With HSE06@PBE, we obtain for the (0 1 0) AlGa<sub>3</sub>N<sub>2</sub>P<sub>2</sub> surface (Cm) (5.3 Å thick) a calculated smallest direct gap of 1.915 eV. With SevenNet-0 (machine-learned potential), we obtain for the (0 1 0) Si<sub>4</sub>TiV surface (Amm2) (5.2 Å thick) a surface energy of 1.74 J/m2. Calculations on a two-dimensional (2D) nanosheet of HfSe<sub>4</sub>Ta (C2/m) (1 layer thick) with PET-MAD-S 1.6 (machine-learned potential) (remark: doubtful: it includes the strain energy of another functional's geometry) yield a formation energy of -1.17 eV/atom. Calculations on the neutral lithium interstitial in 2H-molybdenum diselenide (P6<sub>3</sub>/mmc) (supercell of 24 atoms) with PBE+D3(BJ) yield a largest shift of a host atom of 0.985 Å. With PBEsol, we obtain for the (11-20) surface of NaAuSe (P63/mmc) (6.6 Å film) a surface energy of 0.32 J/m2. With PBE, we obtain for a cadmium-for-aluminum substitution in AlCu<sub>3</sub> (P4/mmm) (on 1 of 8 sublattice sites) a substitution energy of 0.96 eV. With PBEsol, we obtain for a phosphorus-for-tellurium substitution (site 2 of 3) in PtSTe (Cm) (on 1 of 12 sublattice sites) a density of states within about 0.4 eV of the Fermi level of 0.275 states/eV per atom. With MACE-MPA-0+D3(BJ) (machine-learned potential), we obtain for a silicon-for-antimony substitution in AlBiGaSb (R3m) (on 1 of 7 sublattice sites) a substitution energy of 0.70 eV. Calculations on SnWO5 (Pmc21) with PBEsol yield a formation energy of -1.83 eV/atom. Calculations on a (111)-oriented slab of iron (≈8-Å-thick layer) with PW91 yield a calculated band gap of 0.00 eV. Calculations on the neutral copper interstitial in diamond-cubic germanium (pure-element reservoirs, 32-atom supercell) with LDA (remark: doubtful: it includes the strain energy of another functional's geometry) yield a formation energy of 1.51 eV. With SevenNet-0 (machine-learned potential), we obtain for the (11-20) surface of RuIr (P-6m2) (5.4 Å film) a surface energy of 2.75 J/m2. With HSE06@PBE, we obtain for the (11-20) OSSr<sub>2</sub> surface (R-3m) (5.9 Å thick) an electron affinity of 2.13 eV. Calculations on a mercury-for-indium substitution in delafossite copper indium oxide (R-3m) (on 1 of 7 sublattice sites) with r2SCAN yield a net spin moment of the cell of 1 μB and a largest spin moment on one atom of 0.126 μB. Calculations on Ge substituting for As in Cu4SbAs (P4mm) (1 in 4) with PBEsol yield a lattice constant a of 3.860 Å, a lattice constant c of 5.957 Å, a mean distance from the doped site to its 9 nearest neighbours of 2.629 Å and a change in volume per atom of -0.164 %. Calculations on a neutral vacant aluminum site (site 2 of 3) in zirconium trialuminide (C2/m) (in the aluminum-rich limit, using a cell of 32 atoms) with LAK (remark: doubtful: it includes the strain energy of another functional's geometry) yield a formation energy of 2.52 eV. Calculations on the (010) surface of W3Ag (Cmmm) (6.6 Å film) with EAM (force field) yield a surface energy of 2.04 J/m2. Calculations on a neutral O vacancy in CaCrO4 (I41/amd) (36-atom cell) with PBE (remark: doubtful) yield a largest spin moment on one atom of 1.159 μB. Experimentally, Cd0.8Hg0.2S (phase not stated) has a density of 5.492 g/cm³ (orthorhombic, calculated from X-ray cell). Calculations on ordered Cd<sub>0.8</sub>Hg<sub>0.2</sub>S (R3m) with PBE yield a lattice constant a of 4.206 Å, a lattice constant c of 51.45 Å, a density of 5.122 g/cm³, a mean distance to the nearest neighbour of 2.572 Å and a shortest distance between two atoms of 2.570 Å. With PBE, we obtain for the (110) surface of WGeSi (I4mm) (11.5 Å film) (remark: doubtful: it includes the strain energy of another functional's geometry) a surface energy of 1.95 J/m2. With r2SCAN+D3(BJ), we obtain for a two-dimensional (2D) nanosheet of HfSSe (C2/m) (2-layer) a calculated smallest direct gap of 1.198 eV. With WC, we obtain for the (11-20) thallium indium disulfide-II surface (R-3m) (5.8 Å thick) an electron affinity of 3.95 eV. Calculations on the (100) surface of CoSb2O6 (P42/mnm) (9.3 Å film) with PBEsol yield a net magnetic moment of 0.34 μB/atom. Calculations on Ge<sub>3</sub>N<sub>8</sub>SiZn<sub>4</sub> (P1) with MACE-MPA-0 (machine-learned potential) yield a shear modulus (Hill average) of 97.40 GPa, a Young's modulus (Hill average) of 246.7 GPa, a highest zone-centre vibration of the computed cell of 802.7 cm⁻¹, an energy of mixing from ZnGeN2 and ZnSiN2 in the Pna21 structure of 3.312 meV/atom, a Poisson's ratio (Hill average) of 0.266 and a longitudinal speed of sound in a polycrystal of 7.407 km/s.